crystal; space group; case; theory; remark; result
monoclinic Ga₂SeSTe; Cc; -; WC; -; volume 26.8 A^3/atom
hexagonal ZrTe₂; P6₃mc; two-dimensional crystal, 1 layer; r2SCAN+D3(BJ); -; workfunction 4.92 eV
cubic Pd₃V; Pm-3m; -; r2SCAN; not the ground state; E_f -0.27 eV per atom
tetragonal Sn₄Pt₄Ba₃; I-42m; Ba-site Sr, 1 in 9; HSE06; doubtful: it includes the strain energy of another functional's geometry; ΔE_sub -0.01 eV
orthorhombic IrTi(010) surface; Cmcm; 12.2 Å film; r2SCAN-L; doubtful: it includes the strain energy of another functional's geometry; surface formation energy 2.31 J m-2
Ta3NbRu12; Im-3m; -; PET-MAD-S 1.6 (machine-learned potential); -; E_f -0.18 eV per atom
tetragonal CoUAs₂; P4/nmm; U-site La, 1 in 8; SevenNet-l3i5 (machine-learned potential); -; ΔE_sub -0.95 eV
hexagonal MoTaS₄; P-6m2; neutral Ta on the Mo site, 24-atom cell; SCAN; -; density of states within about 0.4 eV of the Fermi energy 0.450 states/eV per atom
cubic PdSrP; P2₁3; Pd-site In, 1 in 8; LDA; -; density of states within about 0.4 eV of the Fermi energy 0.402 states/eV per atom
rhombohedral OsKF₆(11-20) surface; R-3; 3.8 Å film; vdW-DF-C09; -; net magnetic moment μ 0.38 Bohr magnetons per atom
monoclinic ordered Mg₀.₂Cd₀.₄Hg₀.₄Te; Cm; Cd-site vanadium (site 2 of 2), 1 in 6; r2SCAN; -; "theoretical maximum gap around the Fermi energy 0.359 eV; theoretical HOMO-LUMO gap 0.114 eV"
monoclinic Sn₂CaSe₃; C2/m; -; r2SCAN; -; E_f -1.02 eV per atom
TlAt; Fm-3m; (001) surface, 3.5 Å film; HSE06; -; surface formation energy 0.10 J m-2
trigonal Ga₂AlCu₃Te₆; P31m; -; PET-OMat-S (machine-learned potential); -; E_f -0.25 eV per atom
orthorhombic Co₂TaB₄; Immm; -; PET-OMat-S (machine-learned potential); -; volume 8.5 A^3/atom
monoclinic Mo₈Ta₃(100) surface; C2/m; 11.3 Å film; HSE06; -; density of states within about 0.2 eV of the Fermi energy 0.544 states/eV per atom
tetragonal Al₇ZnBa₂; P-4m2; -; r2SCAN; -; density of states within about 0.4 eV of the Fermi energy 0.282 states/eV per atom
monoclinic UNa₂S₃(010) surface; C2/m; 17.8 Å film; rVV10; doubtful: it includes the strain energy of another functional's geometry; surface formation energy 1.18 J m-2
rhombohedral ScYO₃; R3; neutral vacancy on the Sc sublattice (site 2 of 2), 30-atom cell; HSE06; -; "mean outward displacement of first-shell atoms from the defect site 0.327 Å; displacement d_max of the most displaced host atom 0.404 Å"
rhombohedral YLa₃Ba₄Te₈; R-3m; -; r2SCAN; -; "lattice constant a 9.375 Å; unit-cell edge length c 23.72 Å"
stannite SnCdCu₂Te₄; -; -; HSE06; doubtful; theoretical maximum gap around the Fermi energy 0.684 eV
cubic Ir₄YSr; F-43m; Sr-site Na, 1 in 4; HSE06; -; density of states within about 0.4 eV of the Fermi energy 0.449 states/eV per atom
pyrite-type PdN2; Pa-3; In substituting for Pd, 1 in 8; r2SCAN+rVV10; -; theoretical HOMO-LUMO gap 0.000 eV
hexagonal ZnPdY(10-10) surface; P-62m; 6.2 Å film; PBEsol; -; surface formation energy 1.48 J m-2